The removal of one surface atom as H2O(g) on fluorinated anatase TiO2(101), with 5.2 terminal F and 5.2 bridging F per nm², after adsorbing 6.9 HF per nm² (1.16 nm² cell) was studied in HSE06//r2SCAN+rVV10 (remark: not checked against measurements; a rebuilt layer, which a real surface needn't reach; an upper bound), where its removal energy at the easiest site found, with any ligands taken from the surface equals 0.94 eV.
The removal of one surface atom as ZrF4(g) on F-modified monoclinic ZrO2(001) carrying 7.5 bridging F per nm², after each of 3.7 O per nm² was replaced by 2 F (surface unit cell of 1.07 nm²) was studied in RPBE//r2SCAN+rVV10 (remark: not checked against measurements; an upper bound), where its removal energy at the easiest site found, with any ligands taken from the surface equals 1.28 eV.
The removal of one surface atom as TiCl4(g) on TiO2-terminated tetragonal SrTiO3(001), initially clean, with 7.4 HCl nm⁻² adsorbed (surface unit cell of 1.21 nm²) was studied in RPBE//r2SCAN+rVV10 (remark: not checked against measurements; a rebuilt layer, which a real surface needn't reach; an upper bound), where its removal energy at the easiest site found, with any ligands taken from the surface equals 1.95 eV.
The removal of one surface atom as WO2F2(g) on O-precovered W(110) (θ_O = 0.5 ML, 2×1, threefold hollows) after F adsorption to a coverage of 3.5 nm⁻² (surface unit cell of 1.13 nm²) was studied in rev-vdW-DF2//r2SCAN+rVV10 (remark: not checked against measurements; an upper bound), where its removal energy at the easiest site found, with any ligands taken from the surface equals 6.95 eV.
The removal of one surface atom as MoBr5(g) on initially bare Mo(211), after adsorbing 12.4 Br per nm² (0.97 nm² cell) was studied in r2SCAN+rVV10 (remark: not checked against measurements; a rebuilt layer, which a real surface needn't reach; an upper bound; r2SCAN+rVV10's magnetism here may be an artefact), where its removal energy at the easiest site found, with any ligands taken from the surface equals 1.43 eV.
The removal of one surface atom as Ir(g) on initially clean Ir(100) after adsorption of 10.2 O atoms per nm² (surface unit cell of 1.18 nm²) was studied in rev-vdW-DF2//r2SCAN+rVV10 (remark: not checked against measurements; a rebuilt layer, which a real surface needn't reach; an upper bound), where its removal energy at the easiest site found, with any ligands taken from the surface equals 8.66 eV.
The removal of one surface atom as GeHF(g) on Ge(110), with one H on each top Ge atom, after adsorbing 0.7 HF per nm² (1.36 nm² cell) was studied in RPBE//r2SCAN+rVV10 (remark: not checked against measurements; a rebuilt layer, which a real surface needn't reach; an upper bound), where its removal energy at the easiest site found, with any ligands taken from the surface equals 2.29 eV.
The removal of one surface atom as GaBr3(g) on previously adsorbate-free (110) face of GaAs loaded with 8.9 HBr per square nanometer (surface unit cell of 1.35 nm²) was studied in rev-vdW-DF2//r2SCAN+rVV10 (remark: not checked against measurements; a rebuilt layer, which a real surface needn't reach; an upper bound), where its removal energy at the easiest site found, with any ligands taken from the surface equals 0.98 eV.
Within RPBE//r2SCAN+rVV10, the removal of one surface atom as RuF5(g) on initially clean Ru(10-10) after adsorption of 17.4 F atoms per nm² (surface unit cell of 0.92 nm²) (remark: not checked against measurements; a rebuilt layer, which a real surface needn't reach; an upper bound; its electronic state is in doubt; r2SCAN+rVV10's magnetism here may be an artefact) is found to have a removal energy at the easiest site found, with any ligands taken from the surface of 0.08 eV.
The removal of one surface atom as Si(g) on (100) surface of Si0.5Ge0.5, reconstructed p(2×2) with buckled dimers and initially bare, after adsorbing 9.8 O per square nanometre (surface unit cell of 1.23 nm²) was studied in r2SCAN+rVV10 (remark: not checked against measurements; a rebuilt layer, which a real surface needn't reach; an upper bound; one random arrangement of the alloy), where its removal energy at the easiest site found, with any ligands taken from the surface equals 5.72 eV.
The removal of one surface atom as TaH(g) on initially unpassivated cubic TaN(100) with hydrogen adsorbed to an areal density of 1.3 atoms/nm² (surface unit cell of 0.77 nm²) was studied in r2SCAN+rVV10 (remark: not checked against measurements; an upper bound; the starting surface has a lower form), where its removal energy at the easiest site found, with any ligands taken from the surface equals 8.95 eV.
Within HSE06//r2SCAN+rVV10, the removal of one surface atom as SiF4(g) on restructured a-SiO2 with F after adsorption of 4.1 HF molecules per nm² (surface unit cell of 1.45 nm²) (remark: not checked against measurements; a rebuilt layer, which a real surface needn't reach; an upper bound; one patch of a glass that a learned potential made) is found to have a removal energy at the easiest site found, with any ligands taken from the surface of 1.52 eV.
The removal of one surface atom as Pd(g) on initially bare Pd(111), after adsorbing 5.1 F per nm² (0.79 nm² cell) was studied in r2SCAN+rVV10 (remark: not checked against measurements; an upper bound; its electronic state is in doubt; r2SCAN+rVV10's magnetism here may be an artefact), where its removal energy at the easiest site found, with any ligands taken from the surface equals 5.07 eV.
Within r2SCAN+rVV10, the removal of one surface atom as GaF3(g) on initially bare GaN(10-10), after replacing 6.1 N per nm² by 3 F each (surface unit cell of 0.99 nm²) (remark: not checked against measurements; a rebuilt layer, which a real surface needn't reach; an upper bound) is found to have a removal energy at the easiest site found, with any ligands taken from the surface of 2.49 eV.
The removal of one surface atom as ZrI(g) on ZrN (100) surface, bare before adsorption, with 9.5 × 10¹⁴ I atoms/cm² adsorbed (surface unit cell of 0.84 nm²) was studied in r2SCAN+rVV10 (remark: not checked against measurements; an upper bound), where its removal energy at the easiest site found, with any ligands taken from the surface equals 6.90 eV.
The removal of one surface atom as H2O(g) on initially bare hexagonal La2O3(0001), after adsorbing 7.5 HBr per nm² (1.20 nm² cell) was studied in r2SCAN+rVV10 (remark: not checked against measurements; a rebuilt layer, which a real surface needn't reach; an upper bound), where its removal energy at the easiest site found, with any ligands taken from the surface equals 1.92 eV.